{"formula": "B2Ta", "sg": "P6/mmm", "case": "substitutional Mg impurity at the Ta site", "xc": "PBEsol on r2SCAN geometries", "remark": "not checked against measurements", "defect formation energy of dissolved Mg, chemical potentials fixed by bulk Mg and bulk Ta [eV]": 0.63}
{"formula": "W2C", "sg": "P-31m", "case": "Mn on W's site, rich limits set by the pure elements or spontaneous vacancies, ignoring other compounds", "xc": "PBEsol on r2SCAN geometries", "remark": "not checked against measurements", "solution energy of Mn under W-rich conditions, relative to bulk Mn [eV]": 0.20, "solution energy of Mn under C-rich conditions, relative to bulk Mn [eV]": 0.10}
{"formula": "additional silver atom in an amorphous SiOCN matrix containing 11% hydrogen", "case": "defect charge -1, E_F at mid-gap, mean over cells (lowest-energy site in each)", "xc": "r2SCAN+rVV10 on r2SCAN geometries", "remark": "not checked against measurements; the glass is a bond-switching model", "formation energy in the Ag-rich limit (bulk Ag reference) [eV]": 2.19, "solution energy relative to a free Ag atom [eV]": -0.98}
{"formula": "TaN", "sg": "P-62m", "case": "Al on Ta's site, the lowest of the inequivalent sites, rich limits set by the pure elements or spontaneous vacancies, ignoring other compounds", "xc": "PBEsol on r2SCAN geometries", "remark": "not checked against measurements; may not be converged with the cell's size", "solution energy of Al under Ta-rich conditions, relative to bulk Al [eV]": 1.36, "solution energy of Al under N-rich conditions, relative to bulk Al [eV]": -1.33}
{"formula": "interstitial Ge in organosilicate glass (SiCOH) where methyl groups number one-third of the Si atoms", "case": "defect charge +1, E_F at mid-gap, mean over cells (lowest-energy site in each)", "xc": "PBEsol on r2SCAN geometries", "remark": "not checked against measurements; the glass is a bond-switching model", "formation energy in the Ge-rich limit (bulk Ge reference) [eV]": 3.17, "solution energy relative to a free Ge atom [eV]": -0.98}
{"formula": "NTi", "sg": "Fm-3m", "case": "C at a vacancy trap on the Ti sublattice, C in 1-fold N coordination, displaced host N, vacancy-formation cost included, C sourced from CH4 → H2 release, removed Ti to elemental Ti", "xc": "RPBE on rescaled r2SCAN geometries", "remark": "not checked against measurements", "energy of solution ΔE_sol (ZPE not included) [eV]": 8.44, "solution energy including r2SCAN zero-point energy [eV]": 7.94}
{"formula": "interstitial Zn in amorphous Ti42Si8N50", "case": "initially placed in the largest voids and relaxed, averaged over sites", "xc": "RPBE on r2SCAN geometries", "remark": "not checked against measurements; a learned potential made the glass; the glass settled further at some sites", "formation energy in the Zn-rich limit (bulk Zn reference) [eV]": 0.78}
{"formula": "amorphous TiSi2O6", "case": "one H2O molecule, at one cell's lowest site, centred 2.32 Å from the nearest atom of the undisturbed glass, closest contact H to O 1.58 Å", "xc": "PBE0-D3(BJ) on r2SCAN+rVV10 geometries", "remark": "not checked against measurements; a learned potential made the glass", "incorporation energy E_inc (free-gas reference, negative means bound) [eV]": -1.03}